Simulation summary

Compound	Space group	System	Method	Result
NbReMo2Se8	Pmm2	-	r2SCAN+rVV10	largest Nb–ligand distance in the first coordination shell 2.568 Å
ordered Ta1.5Nb2.5Au	Amm2	-	r2SCAN	largest Nb–ligand distance in the first coordination shell 3.473 Å
Nb3MoRu2	Cmmm	(001) plane strained biaxially by +1.5%	r2SCAN	largest Nb–ligand distance in the first coordination shell 3.194 Å; strain component in the direction normal to (001) -1.244 %
Nb2Pd3	Immm	uniaxially strained by -3% along [010]	r2SCAN	largest Nb–ligand distance in the first coordination shell 3.057 Å; average strain perpendicular to the loading direction 1.270 %
Ta3Nb3As3Sb2P	C2	at p = 6 GPa	r2SCAN	largest Nb–ligand distance in the first coordination shell 2.713 Å; volume change -3.350 %
TaNb4Mo	Cmmm	uniaxially strained by +1% along [100]	r2SCAN	largest Nb–ligand distance in the first coordination shell 3.312 Å; average strain perpendicular to the loading direction -0.345 %
NbMoSi4	C2/m	at p = 4.5 GPa	r2SCAN	largest Nb–ligand distance in the first coordination shell 2.654 Å; volume change -2.168 %
TaNbV3	Cm	at p = 6 GPa	r2SCAN	largest Nb–ligand distance in the first coordination shell 3.213 Å; volume change -3.004 %
ordered Ta0.5Nb0.5Bi	Pmm2	-	r2SCAN	largest Nb–ligand distance in the first coordination shell 2.881 Å
Nb2Pd	Fmmm	(100) plane strained biaxially by -0.5%	r2SCAN	largest Nb–ligand distance in the first coordination shell 3.118 Å; strain component in the direction normal to (100) 0.725 %
LiLa2NbO6	P21/c	(001) plane strained biaxially by -1%	r2SCAN	largest Nb–ligand distance in the first coordination shell 1.991 Å; strain component in the direction normal to (001) 0.930 %
CuNbO3	C2/m	(001) plane strained biaxially by -2%	HSE06	largest Nb–ligand distance in the first coordination shell 2.270 Å; strain component in the direction normal to (001) 0.752 %